Computed values

At the HSEsol level, hexagonal Sr3Zr3Se2S4 [P-62m, no. 189] shows a calculated energy band gap of 0.0 eV.
According to HSE06, TlBrO3 [R3m] has a calculated energy band gap of 4.5 eV.
At the r2SCAN level, orthorhombic TmAlSi [Cmcm, no. 63] shows a cell volume per atom of 19 Å³/atom.
According to HSE06, tetragonal Ba2HgWO6 [I4/m, no. 87] has a calculated minimum vertical gap between the valence and conduction bands of 3.77 eV, a crystallographic density Dx of 8.38 g/cm^3 and a decomposition energy (negative if stable) of 79 meV atom⁻¹.
At the r2SCAN level, zinc-blende GaP [F-43m] shows a net spin moment of 0.0 Bohr magnetons per atom.
At the HSE06 level, tetragonal BaPbCu2O4 [I4mm, no. 107] shows a calculated minimum vertical gap between the valence and conduction bands of 1.89 eV and a crystallographic density Dx of 7.26 g/cm^3.
According to r2SCAN, orthorhombic Hf2Zr2In [Cmmm, no. 65] has a B0 of 102 GPa.
According to PBE, Na7Zn2Te [R3m] has a cell volume per atom of 30 Å³/atom.
At the HSEsol level, BaSrO2 [P-6m2] shows a calculated energy band gap of 4.0 eV.
At the r2SCAN level, tetragonal FeRhPtCu [P4mm, no. 99] shows a cell volume per atom of 13 Å³/atom.
According to HSEsol, trigonal RbNaCdTe2 [P3m1, no. 156] has a calculated minimum vertical gap between the valence and conduction bands of 1.36 eV, a crystallographic density Dx of 4.51 g/cm^3 and a decomposition energy (negative if stable) of 27 meV atom⁻¹.
According to r2SCAN+rVV10, trigonal Hf5Ge3Te4 [P-3m1, no. 164] has a formation energy per atom of -0.8 eV/atom.
According to r2SCAN, tetragonal ScTaNi2Sn2 [P-4m2, no. 115] has a cell volume per atom of 18 Å³/atom.
According to r2SCAN, CsPF6 [P63/mmc] has a cell volume per atom of 17 Å³/atom.
According to r2SCAN0, trigonal LuYCl6 [P312, no. 149] has a calculated energy band gap of 7.5 eV.
At the r2SCAN level, rhombohedral ZnMoN2 [R3m, no. 160] shows a formation energy per atom of -0.4 eV/atom.